Q: What does r2SCAN meta-GGA give for Sc$_2$AsSe (space group R$\bar{3}$m) (spin-orbit: if heavy)?
A: The 300 K resistivity of 8-nm-wide square nanowires from r2SCAN, corrected for spin-orbit interaction where applicable is 36.3 uOhm cm.

Q: What does r2SCAN meta-GGA give for Y2Sc2O (space group P4/mmm)?
A: The 300 K resistivity of 8-nm-wide square nanowires from r2SCAN, corrected for spin-orbit interaction where applicable is 56.8 uOhm cm, the Drude relaxation time at room temperature (r2SCAN, with any spin-orbit correction) is 7.3 fs, the r2SCAN Ziman electron-phonon resistivity at 77 K, SOC-corrected where applicable is 10.43 uOhm cm, the unscreened free-carrier plasma energy (r2SCAN meta-GGA, any SOC correction included) is 3.35 eV, the phonon-limited (1/ρ)(dρ/dT) at room temperature is 0.357 % per K and the resistivity anisotropy ρ$_{max}$/ρ$_{min}$ (r2SCAN, with any spin-orbit correction) is 1.41.

Task: estimate the r2SCAN meta-GGA result for Ga$_2$Y (space group P6/mmm).
Answer: 300 K resistivity of 8-nm-wide square nanowires from r2SCAN, corrected for spin-orbit interaction where applicable 37.7 uOhm cm, Drude relaxation time at room temperature (r2SCAN, with any spin-orbit correction) 7.7 fs, Ziman resistivity ρ$_e$-ph at T = 77 K 5.55 uOhm cm, unscreened free-carrier plasma energy (r2SCAN meta-GGA, any SOC correction included) 4.78 eV, temperature coefficient of the phonon-limited resistivity at room temperature (r2SCAN, with any spin-orbit correction) 0.348 % per K and resistivity anisotropy ρ$_{max}$/ρ$_{min}$ (r2SCAN, with any spin-orbit correction) 2.00

Q: What does r2SCAN meta-GGA give for Cu$_7$Ni (space group Fm$\bar{3}$m)?
A: The 300 K resistivity of 8-nm-wide square nanowires from r2SCAN, corrected for spin-orbit interaction where applicable is 15.5 uOhm cm, the electron momentum relaxation time at room temperature (Drude model) is 44.9 fs, the r2SCAN Ziman electron-phonon resistivity at 77 K, SOC-corrected where applicable is 0.37 uOhm cm, the Drude plasma frequency calculated with r2SCAN is 6.26 eV, the temperature coefficient of the phonon-limited resistivity at room temperature (r2SCAN, with any spin-orbit correction) is 0.371 % per K and the resistivity anisotropy ρ$_{max}$/ρ$_{min}$ (r2SCAN, with any spin-orbit correction) is 1.00.